* InAlS3 in #194, neutral lithium in an interstitial position (Li_{i}), calculated in a cell of 30 atoms: GGA-PBEsol maximum displacement of a host atom from its unrelaxed position 0.164 Å
* Al2CS in #160, neutral oxygen in an interstitial position (O_{i}), calculated in a cell of 28 atoms: GGA-PBEsol maximum displacement of a host atom from its unrelaxed position 0.526 Å